Simulation summary

At the HSE06 + transition-state theory with a kT/h prefactor level, regular O atom near the a-HfO2/a-InGaZnO4 interface (6.5 Å into the amorphous InGaZnO4 from interface 2, total charge +1, reaction: O-H → H on another O, sought towards the channel's middle) (remark: one path at one site in one model; not checked against measurements) shows a log10 of the ZPE-corrected forward rate constant in s⁻¹ at 125 °C of 9.9, a log10 of the ZPE-corrected forward rate constant in s⁻¹ at 400 °C of 11.4, a base-10 logarithm of the reverse rate constant (s⁻¹) including zero-point energy at 125 °C of 4.6 and a base-10 logarithm of the reverse rate constant (s⁻¹) including zero-point energy at 400 °C of 8.2.

According to r2SCAN ΔSCF on r2SCAN+rVV10 geometries, a surface Co atom (bonded to H and 7 Si; 0.6 Å below the adsorbate-free surface's top heavy atom) beside reacted AlH3(NMe3) (split into C3H11AlN (on Co and Si) and H (on Co)) on bare CoSi2(111) slab whose topmost trilayer is Si–Co–Si (θ = 0.91 nm⁻²) (remark: its lab check passed, but had no case like this; other products may be lower) has a binding energy offset of the cobalt 2p3/2 photoemission peak from the substrate's own peak of -0.06 eV, an initial-state Co 2p3/2 chemical shift referenced to the substrate signal of 0.06 eV and a final-state term of ΔE_B(Co 2p3/2) relative to the substrate peak of -0.12 eV.

At the LAK ΔSCF on r2SCAN geometries level, an O atom (of a hydroxyl; neighbours In at 2.12 Å (which has 5 O), In at 2.17 Å (5 O); H at 0.981 Å; 0.98 Å from the defect) at interstitial H (charge -1; as a hydroxyl; nearest metals In at 2.5 Å, In at 2.6 Å, In at 2.8 Å, Zn at 2.8 Å and Ga at 3.0 Å) in amorphous In-Ga-Zn-O (In:Ga:Zn = 1:1:2) (remark: a learned potential made the glass; metals trap two of the electrons, and in HSE06 such forms are almost never as stable as charge +1; includes a lasting rearrangement of the glass; without the cell's charged background, about 0.2 eV higher per unit of positive charge) shows an O 1s core-level binding energy shift relative to the O average in the defect-free film of 1.16 eV.

At the ωB97X-D3(BJ) level, gaseous SiEt2Cl⁻ (singlet, anion of: chlorodiethylsilicon) shows a r(Si-C) (center to ligand) of 1.937 Å, a r(Si-Cl) of 2.254 Å, a C–Si–C interatomic angle of 97 deg and an angle between the Si–C and Si–Cl bonds of 96 deg.

According to HSE06, Cu on Si's site in Si2N2O [Cmc21] (charge +1, spin 2, about C1 symmetry, nucleus: Si with 1 O at 1.61 Å and 3 N at 1.71 to 1.74 Å, 3.15 Å from the atom with the most spin, mean of 2 alike) has an atomic spin population (Voronoi partitioning) of 0.003 electrons, a s-orbital spin population in the atom's PAW sphere of -0.004 electrons, a N_p↑ − N_p↓ in the atom's PAW sphere of -0.007 electrons and a d-projected spin magnetization within the atom's PAW sphere of 0.005 electrons.

According to RPBE on rescaled r2SCAN geometries, a freestanding 0.67 nm (110) film of W (wolfram) [Im-3m, cubic] (3 ML, T = 300 K, I ∥ [1-1-1]) (remark: not checked against measurements) has a ballistic conductance per unit width G/W of 12.1 G₀/nm, an area-specific ballistic conductance G_bal/A of 1.38 ×10¹⁵ S/m², a Sharvin conductance per unit area relative to the bulk value of 1.60 and a conductivity normalised by its bulk value at the same constant τ of 1.20.

According to HSE06 on r2SCAN geometries, an O atom (bonded to 1 Ga and 2 Zn; 3.26 Å from the defect) at an O vacancy holding one H (charge +1; as H on metal; the missing O was bonded to 2 Ga and 2 Zn; nearest metals Zn at 1.7 Å, Ga at 1.7 Å, Ga at 2.3 Å, Zn at 2.6 Å and Zn at 3.6 Å) in InGaZnO4 (amorphous) (remark: such values missed their lab check; a learned potential made the glass) has a ¹⁷O quadrupole coupling constant (C_Q) of 5.62 MHz.

At the r2SCAN+rVV10 level, wurtzite AlN with 8.33% Zn and 8.33% Ti on the cation sublattice ((0001)-oriented film at +1% biaxial strain, single Al40Zn4Ti4N48 special quasirandom structure, monodomain) (remark: not checked against measurements) shows a stress-form piezoelectric constant (e33) of 1.98 C/m2, a stress-form piezoelectric constant (e31) of -0.53 C/m2, a stress-form piezoelectric constant (e15) of -0.20 C/m2 and a thin-film piezoelectric stress constant e31,f (clamped) of -1.27 C/m2.

According to r2SCAN+rVV10, a top Al atom (originally bonded to 3 O) carrying 2 SCH3 (the surface has 2 H on its O atoms) on bare α-Al2O3(0001) (1.37 nm² cell) has an atoms-in-molecules (AIM) Bader charge of Al of 2.50 e, a total Bader charge of the ligands of -1.57 e, an outward shift of the Al atom of 1.01 Å, a d_min(Al–surface) of 1.76 Å and a number of remaining Al–surface bonds of 3.

According to transition-state theory on ωB97M-V//r2SCAN+rVV10, the reaction O-[C3H9Si]* + MoO2Cl2 → O-MoOCl2(O[C3H9Si])* at a full inhibitor layer of (dimethylamino)trimethylsilane (bound by SiMe3(NMe2) + H* → SiC3H9* + C2H7N; 2.5 per nm²) on α-cristobalite SiO2(101) with 4.9 single silanols per nm² (1.63 nm² cell, gas at 10 Pa) (remark: not checked against measurements; with estimated vibrations) has a log k (base 10, k in s⁻¹) for the surface reaction from the adsorbed state at 400 °C of -3.2.

At the r2SCAN+rVV10 level, polar orthorhombic (Pca21) Hf0.5Zr0.5O2 with Gd on 6.25% of the cation sites and Ta on 6.25% of the cation sites (stress-free, Hf14Zr14Gd2Ta2O64 SQS supercell, one configuration) shows a CN_eff(Ta) of 6.6, an average length of bonds to Ta of 2.045 Å, a CN_eff(O) of 3.4 and an average length of bonds to O of 2.136 Å.

At the r²SCAN level, a Si_Al-V_Al pair in Al (aluminium) (in the lowest-energy configuration along its migration path) (remark: a rival form or path lies close; the same calculation in PBEsol missed its lab check) shows a relaxation volume of -6.7 Å3.

At the RPBE//rev-vdW-DF2 level, the reaction Pt(MeCp)(CH3)* → Pt(MeCp)* + CH3* on Pt(111) shows an activation energy from the adsorbed reactant of 0.79 eV.

According to HSE06 on r2SCAN geometries, an O atom (bonded to 1 In, 1 Ga and 2 Zn at 1.85 to 2.35 Å) in amorphous In-Ga-Zn-O (In:Ga:Zn = 1:3:6) (pristine, quenched model 1) (remark: such values missed their lab check; a learned potential made the glass) has a ¹⁷O quadrupole coupling constant (C_Q) of -2.84 MHz.

According to r2SCAN on rescaled PBEsol geometries, a freestanding 0.8 nm (110) film of CoAl (cobalt monoaluminide) [Pm-3m, cubic] (4 ML, T = 300 K, I ∥ [1-10]) (remark: not checked against measurements) has a ballistic conductance per unit width at E − E_F = -0.2 eV of 7.52 G₀/nm, a ballistic conductance per unit width at E − E_F = -0.1 eV of 7.42 G₀/nm, a ballistic conductance per unit width at E − E_F = +0.1 eV of 4.68 G₀/nm and a ballistic conductance per unit width at E − E_F = +0.2 eV of 4.97 G₀/nm.

At the ωB97M-V//ωB97X-D3(BJ) level, gaseous TaEtCl3⁻ (anion of: trichloro(ethyl)tantalum) (remark: a ground state's spin is unsure) shows a ground-state multiplicity of 3.

At the ωB97M-V/C-PCM//B3LYP-D4 level, acid hydrolysis of the Ti–O bond in the TiO2 cluster model Ti(OH)3-OTi(OH)3 by aqueous H3O⁺ (3 additional explicit water molecules, 1 M etchant, hydrolysis) (remark: this method missed its lab check; the change with temperature is unreliable; the metal has fewer neighbors than in many solids, so may react far more easily than its film; the metal may hold too few waters; ωB97M-V's barriers on metals are below measured ones; forms with a further bridge, which can be much lower, were left out) shows a common logarithm of the transition-state theory (TST) rate per bond per second in 1 molar etchant at 80 °C of 4.3 and a common logarithm of the transition-state theory (TST) rate per bond per second in 1 molar etchant at 160 °C of 3.6.

At the PBE0-D3(BJ) on r2SCAN+rVV10 geometries level, one Xe atom in Si40O40N18C10H14 model of amorphous SiOCN with 11 at.% hydrogen (at the minimum-energy site of one simulation cell, centre 2.82 Å from the closest atom of the guest-free glass, closest contact Xe···H = 2.84 Å) (remark: not checked against measurements; the glass is a bond-switching model) shows a ΔE_sol (free gas → dissolved state, negative if exothermic) of -0.26 eV.

At the ωB97M-V//ωB97X-D3(BJ) level, the gas-phase dissociative electron attachment e⁻ + Ta(O)H(OiPr)2 → TaH(OiPr)2⁻ + O (remark: not checked against measurements) shows a thermochemical threshold at 0 K of 8.13 eV.

At the optB88-vdW//rev-vdW-DF2 level, the reaction Me-amd* → CH3NC(CH2)NCH3* + H* on Ru(10-11) (Me-amd: N,N'-dimethylacetamidinate) (remark: not checked against measurements) shows an energy of reaction with all species adsorbed separately of -0.06 eV.

According to PBEsol ΔSCF on r2SCAN+rVV10 geometries, a Ti atom (in C6H23HfN6Ti; bonded to 5 N) of the adsorbed product of the step Hf-N-H* + Ti(NMe2)4 → Hf-N-Ti(NMe2)3* + HNMe2 (earlier: HfCl4 binds at N-H and loses Cl as HCl, then NH3 replaces the grafted group's Cl with NH2, releasing HCl (three times)) on NH2/NH-terminated β-Si3N4(0001) with 6.0 NH2 nm⁻² and 6.0 NH nm⁻² (θ = 0.67 nm⁻²) (remark: its lab check passed, but had no case like this; its calibration, in a metal, may not carry over; the product may have lower forms; less sure for a transition metal in a compound) has a Ti 2p3/2 BE (vs. E_vac of the adsorbate-free surface, one-point calibration to experiment) of 458.79 eV.

At the LDA level, wurtzite AlN with 8.33% Lu on the cation sublattice (ε = -3% (biaxial), (0001) film, Al44Lu4N48 SQS supercell, collective wurtzite-to-wurtzite inversion via the layered-hexagonal geometry) (remark: the same calculation in r2SCAN+rVV10 missed its lab check; real films switch at far lower fields) shows an intrinsic coercive field for forward switching, from the steepest slope of the energy path of 49.2 MV/cm and an intrinsic coercive field for backward switching, from the steepest slope of the energy path of 49.2 MV/cm.

At the ωB97M-V//ωB97X-D3(BJ) level, gas-phase negative ion formation via e⁻ + NbBr4 → NbBr3⁻ + Br (remark: not checked against measurements) shows a thermochemical threshold at 0 K of 0.94 eV.

At the rev-vdW-DF2 level, CH2NCH2 adsorbed on Si-terminated PtSi(011) (axes b < a < c) shows a d_min(N–Si), adsorbate N to surface Si of 1.91 Å, a d_min(C–Si), adsorbate C to surface Si of 1.97 Å, a length of the longest C-H bond within the adsorbed species of 1.10 Å and a length of the longest C-N bond within the adsorbed species of 1.50 Å.